Simulation summary

With HSE, we obtain for a stack of amorphous ZrO2 between TiN(001) electrodes with 5.2 more O per nm² (interface 1) (remark: one small model of the interface; this method failed its lab check) a metal/oxide electron barrier height of 2.13 eV.